DFT results

| Formula | Symmetry | System | Theory | Remark | Result |
|---|---|---|---|---|---|
| InGaPSb | P3m1 | Sn substituting for P, 1 in 9 | optB86b-vdW | doubtful: it includes the strain energy of another functional's geometry | substitution energy 1.17 eV |
| Rh3Cu | R-3m | (11-20) surface, 5.3 Å film | BEEF-vdW | - | DOS within ~0.2 eV of EF 1.920 states/eV per atom |
| CuCdGaS₃ (copper cadmium gallium sulfide) | Cm | O-for-S substitution (next to 2 Cd, 1 Cu and 1 Ga), 1 in every 18 substituted | PBE0 | - | calculated largest energy gap near the Fermi level 2.060 eV; calculated E_gap (HOMO-LUMO) 2.060 eV |
| intermetallic BaSn₃ | - | (0001) thin film, ca. 8 Å thick | r2SCAN meta-GGA | - | calculated electronic band gap 0.00 eV |
| magnesium dicarbide (MgC₂) | P4₂/mnm | Se-for-Mg substitution, 1 in every 16 substituted | HSE06 hybrid DFT | - | calculated largest energy gap near the Fermi level 2.478 eV; calculated E_gap (HOMO-LUMO) 2.478 eV |
| cadmium germanium nitride (CdGeN₂) | I-42d | (110) slab, 5.2 Å thick | HSE06 hybrid DFT | - | E_surf 1.58 J m⁻² |
| La2ScPt4Ga3 | P-4m2 | neutral Ga-on-Pt antisite (site 2 of 3), 30-atom cell, from the pure elements | MACE-MPA-0 (machine-learned potential) | - | formation energy E_f 0.92 eV |
| LiScI₄ (lithium scandium iodide) | C2/m | isolated sheet, 4-layer-thick film | HSE06+D3 | - | electron affinity (EA) 4.13 eV |
| rhombohedral vanadium trioxide | - | N-for-O substitution, 1 in every 24 substituted | r2SCAN meta-GGA | - | lattice parameter a 4.967 angstrom; length of lattice vector c 14.01 angstrom; average distance from the impurity site to the 4 nearest atoms 1.964 angstrom; relative change in volume per atom -0.363 % |
| chalcopyrite copper aluminum selenide | - | As-for-Cu substitution, 1 in every 10 substituted | SCAN+rVV10 | doubtful: it includes the strain energy of another functional's geometry | substitution energy 2.52 eV |
| K2NaLiTe2 | P-4m2 | - | DD-r²SCANH | - | calculated largest energy gap near the Fermi level 4.051 eV; calculated E_gap (HOMO-LUMO) 4.051 eV |
| CaCuAs | P-6m2 | neutral As vacancy, 24-atom cell, from the pure elements | r2SCAN meta-GGA | - | formation energy E_f 3.78 eV |
| Y₂IrSi₂ (yttrium iridium silicide) | P4/mbm | (100) slab, 12.9 Å thick | r2SCAN meta-GGA | - | average nearest-neighbor distance 2.655 angstrom; vertical distance between the film's topmost and bottommost nuclei 12.01 angstrom; minimum nearest-neighbour distance 2.451 angstrom |
| intermetallic WMo₈ | I4/mmm | - | r2SCAN meta-GGA | - | DOS within ~0.4 eV of EF 0.579 states/eV per atom |
| Hg₃BeTe₂S₂ | Amm2 | - | DFT (PBEsol) | doubtful: the cell and its end members may not have kept one structure | energy relative to the composition-weighted average of BeHg₃Te₄ and BeHg₃S₄ in their Amm2 forms 49.76 meV atom⁻¹ |
| TiRuFeGe | F-43m | - | PET-OMat-S (machine-learned potential) | - | volume per atom 13.2 Å³/atom |
| ZnTa2N4 | I41/amd | Ga substituting for Zn, 1 in 4 | HSE06 hybrid DFT | doubtful: it includes the strain energy of another functional's geometry | substitution energy -0.42 eV |
| intermetallic CrNi₁₄Cu | P4/mmm | neutral N in an interstitial position, periodic cell with 32 atoms | HSE06 hybrid DFT | doubtful: the cells may be in different spin or electronic states, so their differences needn't come from the stated change | net spin magnetisation per cell 28.87 Bohr magnetons; maximum spin magnetic moment on a single atom 3.223 Bohr magnetons |
| BiMnSe₃ (bismuth manganese selenide) | P2₁/m | - | DFT (PBEsol) | - | volume per atom 23.0 Å³/atom |
| Mg3Y3Au2Cu | P-62m | (10-10) surface, 19.6 Å film | SCAN+rVV10 | - | DOS within ~0.2 eV of EF 0.814 states/eV per atom |
| BaScAuS3 | P21/m | (010) surface, 7.8 Å film | DFT-LDA | - | electron affinity (EA) 3.61 eV |
| CsRbO | R3m | (11-20) surface, 8.2 Å film | MGGAC | - | ionization potential 1.78 eV |
| Al₂Ga₃As₂P₃ | F222 | - | r2SCAN meta-GGA | - | volume per atom 21.3 Å³/atom |
| intermetallic TaNiGa | P-6m2 | - | r2SCAN meta-GGA | - | volume per atom 14.1 Å³/atom |
| Ga₂MnWO₈ (gallium manganese tungsten oxide) | Cmmm | (100) slab, 9.5 Å thick | r2SCAN meta-GGA | - | calculated electronic band gap 0.00 eV |
| SrMg₄Ge₃ (strontium magnesium germanide) | P4/mmm | neutral Ge vacancy defect (5-fold site), pure-element reservoirs, 32-atom supercell | HSE06 hybrid DFT | doubtful: it includes the strain energy of another functional's geometry | formation energy E_f 1.75 eV |
| YZrCu₄Si₄ (yttrium zirconium copper silicide) | P4/mmm | Fe-for-Cu substitution, doped with 12.5% iron | DFT (PBEsol) | - | lattice parameter a 3.830 angstrom; length of lattice vector c 9.930 angstrom; average distance from the impurity site to the 4 nearest atoms 2.265 angstrom; relative change in volume per atom -0.365 % |
| intermetallic Ag₃Cu(10-10) surface | P6₃/mmc | 9.7 Å thick | r2SCAN meta-GGA | - | E_surf 0.99 J m⁻² |
| fcc elemental iron | Fm-3m | substitutional Zn atom, 1 in every 27 substituted | r2SCAN meta-GGA | - | DOS within ~0.4 eV of EF 0.822 states/eV per atom; degree of spin polarisation around EF -67.21 %; net spin magnetisation per cell 73.24 Bohr magnetons; maximum spin magnetic moment on a single atom 2.936 Bohr magnetons |
| intermetallic SrMgPd₄Sn₂(11-20) surface | R-3m | 11.3 Å thick | HSE06 hybrid DFT | - | calculated electronic band gap 0.00 eV |
| trigermanium tetranitride (Ge₃N₄) | - | (0001) thin film, ≈8 Å thick, N → P substitution at the outermost N sites | r2SCAN meta-GGA | - | electron affinity (EA) 4.69 eV |
| Ni₂Pd₂GeSi | P4mm | neutral antisite Ge on the Pd sublattice (next to 4 Ge, 4 Ni, 4 Pd and 1 Si), pure-element reservoirs, 24-atom supercell | PET-MAD-S 1.6 (machine-learned potential) | - | formation energy E_f 2.44 eV |